silicon monovacancy near the interface of SiO2 with the (110) face of silicon, 2.9 Å into the Si from interface 1, at a site bonded to 4 Si
functional: TASK
remark: one site in one model; shallow levels aren't counted; a nearby site is lower; a lower state of another sort isn't counted
energetically favored charge state with E_F at the VBM of silicon: 0.00 e
defect charge state with the Fermi level at the Si conduction band edge: -2 e